DFT results

Crystal; Symmetry; Case; Functional; Remark; Result; experimental value
cubic manganese dioxide; Pa-3, No. 205; -; r²SCAN+U; -; magnetic moment 0.00 μB/atom; -
orthorhombic TiSr2F6; Cmcm, No. 63; -; r²SCAN+U; the magnetic order is undecided; magnetic moment 0.22 μB/atom; -
rhombohedral Ni3HgSbO8; R-3m, No. 166; start: HSE06; spin-polarised G0W0 from HSE06; -; height of the lowest empty d state above the conduction band bottom from one-shot GW on top of HSE06 0.00 eV; -
orthorhombic VFeMgO4; Imma, No. 74; -; HSE06; -; volume 10.6 A^3/atom; -
claudetite (arsenic trioxide); P2_1/c, No. 14; -; HSE06+D3; -; "calculated smallest valence-to-conduction band separation at the same k-point 5.27 eV; ρ 4.31 g/cm^3; decomposition energy (negative if stable) -113 meV/atom"; band gap 4.0 eV (monoclinic), density 4020 kg/m³ (monoclinic (claudetite II))
NiGaF5; C2221; -; r²SCAN+U; -; "ρ 4.81 g/cm^3; decomposition energy (negative if stable) 31 meV/atom"; -
TaMo2N3; P-6m2; -; r²SCAN; -; bulk modulus B_0 362 GPa; -
monoclinic SnOHBr; P2_1/c, No. 14; -; r²SCAN+rVV10; -; E_f -1.09 eV per atom; -
monoclinic TcMoO5; C2, No. 5; -; r²SCAN+U; -; E_f -1.62 eV per atom; -
orthorhombic carbon monoxide (210) surface; Pnma, No. 62; -; r²SCAN+rVV10; -; VBM depth below vacuum 9.09 eV; -
monoclinic phosphorus pentoxide; C2/c, No. 15; -; GW (G0W0 from r²SCAN); -; calculated band-gap energy 9.16 eV; P2O5 (amorphous): optical gap 8.6 eV (UV absorption edge)
rhombohedral Pd12Co3Ti4Sc; R3m, No. 160; -; r²SCAN; -; bulk modulus B_0 183 GPa; -